Computed values

Within BEEF-vdW on rescaled rev-vdW-DF2 geometries, out-diffusion of Cl toward the Ni-terminated δ-Ni2Si(100) surface (axes b < a < c, 1.9 Cl atoms/nm², from its most stable site 2.15 to 4.3 Å deep to that on the surface) (remark: not checked against measurements; a whole plane shifted sideways, so it may depend on the slab's size; metastable, as a structure with a displaced host atom lies over 1 eV lower; the saddle leads to a state with a displaced host atom; not the effective barrier, as the route passes a lower minimum that would trap the atom) is found to have an ETS − EIS without zero-point energy of 0.00 eV.
Within r2SCAN+rVV10 on rescaled rev-vdW-DF2 geometries, outward diffusion of N at the Al/Rh-terminated RhAl(110) surface (1.3 N atoms/nm², from its most stable site 2.15 to 4.3 Å deep to that up to 2.15 Å deep) (remark: not checked against measurements; not the effective barrier, as the route passes a lower minimum that would trap the atom) is found to have an ETS − EIS without zero-point energy of 0.41 eV.
inward migration of atomic fluorine at the (111) surface of copper (2.0 F atoms/nm², from its most stable site up to 2.15 Å deep to that 2.15 to 4.3 Å deep) was studied in r2SCAN+rVV10 on rescaled rev-vdW-DF2 geometries (remark: not checked against measurements; the saddle leads to a state with a displaced host atom; not the effective barrier, as the route passes a lower minimum that would trap the atom), where its ETS − EIS without zero-point energy equals 0.58 eV.
inward migration of F at Si-terminated C49-TiSi2(021) (axes a < c < b, the most weakly bound atom of an adsorbed layer of 9.8 F atoms/nm² (8 per cell), with the others left on the surface, from its most stable site up to 2.37 Å deep to that 2.37 to 4.73 Å deep) was studied in RPBE on rescaled rev-vdW-DF2 geometries (remark: not checked against measurements; the real surface would probably be partly covered by its own adatoms; a host atom moved far off its site; metastable, as a structure with a displaced host atom lies lower; the saddle leads to a state with a displaced host atom; not the effective barrier, as the route passes a lower minimum that would trap the atom), where its ETS − EIS without zero-point energy equals 0.21 eV.
Within RPBE on rescaled rev-vdW-DF2 geometries, inward migration of atomic carbon at the (100) surface of tungsten (1.2 C atoms/nm², from its most stable site up to 2.15 Å deep to that 2.15 to 4.3 Å deep) (remark: not checked against measurements; not the effective barrier, as the route passes a lower minimum that would trap the atom) is found to have an ETS − EIS without zero-point energy of 2.58 eV.
Within rev-vdW-DF2, outward diffusion of N at the Si-terminated ZrSi2(021) surface (axes c < a < b, 1.6 N atoms/nm², from its most stable site 2.58 to 5.16 Å deep to that up to 2.58 Å deep) (remark: not checked against measurements; not the effective barrier, as the route passes a lower minimum that would trap the atom) is found to have an ETS − EIS without zero-point energy of 0.48 eV.
Within BEEF-vdW on rescaled rev-vdW-DF2 geometries, outward hopping of Cl at the Si termination of NbSi2(10-12) (1.0 Cl atoms/nm², from its most stable site 2.15 to 4.3 Å deep to that up to 2.15 Å deep) (remark: not checked against measurements; metastable, as a structure with a displaced host atom lies over 1 eV lower; the saddle leads to a state with a displaced host atom; not the effective barrier, as the route passes a lower minimum that would trap the atom) is found to have an ETS − EIS without zero-point energy of 0.61 eV.
outward hopping of N at the Al termination of Al3Ti(110) (the most weakly bound atom of an adsorbed layer of 10.0 N atoms/nm² (7 per cell), with the others left on the surface, from its most stable site up to 2.15 Å deep to that on the surface) was studied in RPBE on rescaled rev-vdW-DF2 geometries (remark: not checked against measurements; the layer reconstructs the surface, and other reconstructions may be lower; a whole plane shifted sideways, so it may depend on the slab's size; metastable, as a structure with a displaced host atom lies lower; the highest saddle may be that of a move along the surface; the saddle leads to a state with a displaced host atom; not the effective barrier, as the route passes a lower minimum that would trap the atom), where its ETS − EIS without zero-point energy equals 0.98 eV.
Within BEEF-vdW on rescaled rev-vdW-DF2 geometries, outward migration of nitrogen at Ru(10-11) (the most weakly bound atom of an adsorbed layer of 4.5 N atoms/nm² (3 per cell), with the others left on the surface, from its most stable site 2.15 to 4.3 Å deep to that up to 2.15 Å deep) (remark: not checked against measurements; not the effective barrier, as the route passes a lower minimum that would trap the atom) is found to have an ETS − EIS without zero-point energy of 1.11 eV.
Within BEEF-vdW on rescaled rev-vdW-DF2 geometries, outward diffusion of F at the Al-terminated γ-TiAl(110) surface (indices of the four-atom cell, the most weakly bound atom of an adsorbed layer of 4.4 F atoms/nm² (3 per cell), with the others left on the surface, from its most stable site up to 2.15 Å deep to that on the surface) (remark: not checked against measurements; the saddle leads to a state with another adatom moved; not the effective barrier, as the route passes a lower minimum that would trap the atom) is found to have an ETS − EIS without zero-point energy of 0.01 eV.
near-surface O diffusion into the Al-terminated Al3Ta(110) slab (the most weakly bound atom of an adsorbed layer of 4.3 O atoms/nm² (3 per cell), with the others left on the surface, from its most stable site up to 2.15 Å deep to that 2.15 to 5 Å deep) was studied in BEEF-vdW on rescaled rev-vdW-DF2 geometries (remark: not checked against measurements; not the effective barrier, as the route passes a lower minimum that would trap the atom), where its ETS − EIS without zero-point energy equals 1.10 eV.
inward migration of atomic hydrogen at the (110) surface of molybdenum (the most weakly bound atom of an adsorbed layer of 10.7 H atoms/nm² (6 per cell), with the others left on the surface, from its most stable site up to 2.15 Å deep to that 2.15 to 4.3 Å deep) was studied in BEEF-vdW on rescaled rev-vdW-DF2 geometries (remark: not checked against measurements; not the effective barrier, as the route passes a lower minimum that would trap the atom), where its ETS − EIS without zero-point energy equals 0.50 eV.